planar-constrained hexagonal h-AlN with 12.5% of the cations replaced by Mg and 12.5% by Ti, stress-free, one quasi-random Al36Mg6Ti6N48 cell / LDA (remark: not checked against measurements) / energy relative to the wurtzite phase 56.8 meV per formula unit
GaN:Sc (layered hexagonal, planarity enforced, 41.7% of cation sites, adjacent (0001) planes filled sequentially), stress-free, Ga28Sc20N48 cell / HSE06 on r²SCAN+rVV10 geometries (remark: not checked against measurements) / energy relative to the wurtzite phase 159.5 meV per formula unit
rock salt-type AlN:Sc (33.3% of cations), stress-free, one quasi-random Al32Sc16N48 cell / r²SCAN+rVV10 (remark: this method missed its lab check) / energy relative to the wurtzite phase 42.2 meV per formula unit
rock salt-type AlN:Ga (83.3% of cations), stress-free, one quasi-random Ga40Al8N48 cell / r²SCAN+rVV10 (remark: this method missed its lab check) / energy relative to the wurtzite phase 816.7 meV per formula unit
zinc blende Al0.83Sc0.17N with substitutional O on 12.5% of anions, charge-compensated by cation vacancies on 4.17% of the cation sublattice, stress-free, one quasi-random Al38Sc8N42O6 cell / r2SCAN (remark: not checked against measurements) / energy relative to the wurtzite phase 70.1 meV per formula unit
zinc blende GaN co-doped with 8.33% Ca and 8.33% Hf on the cation sites, stress-free, one quasi-random Ga40Ca4Hf4N48 cell / LDA (remark: not checked against measurements) / energy relative to the wurtzite phase 26.1 meV per formula unit
zincblende AlN with 12.5% B cation substitution, stress-free, one quasi-random Al42B6N48 cell / LDA (remark: not checked against measurements) / energy relative to the wurtzite phase 36.7 meV per formula unit
layered hexagonal (held flat) AlN with Ca on 25% of the cation sites and Ta on 12.5% of the cation sites, stress-free, one quasi-random Al30Ca12Ta6N48 cell / HSE06 on r²SCAN+rVV10 geometries (remark: not checked against measurements) / energy relative to the wurtzite phase 159.1 meV per formula unit
rock salt-type AlN:Sc (20.8% of cations), stress-free, one quasi-random Al38Sc10N48 cell / r2SCAN (remark: the same calculation in r2SCAN+rVV10 missed its lab check) / energy relative to the wurtzite phase 224.7 meV per formula unit
rock salt-type Ga0.75Sc0.25N:B (2.08% of cations), stress-free, one quasi-random Ga35Sc12BN48 cell / PBEsol (remark: the same calculation in r2SCAN+rVV10 missed its lab check) / energy relative to the wurtzite phase 439.9 meV per formula unit
layered hexagonal (held flat) GaN with Mg on 16.7% of the cation sites and Hf on 16.7% of the cation sites, stress-free, one quasi-random Ga32Mg8Hf8N48 cell / r²SCAN+rVV10 (remark: not checked against measurements) / energy relative to the wurtzite phase 230.2 meV per formula unit
layered hexagonal (held flat) GaN with Zn on 6.25% of the cation sites and compensating vacancies on 2.08% of the N sites, stress-free, one quasi-random Ga45Zn3N47 cell / LDA (remark: not checked against measurements) / energy relative to the wurtzite phase 439.2 meV per formula unit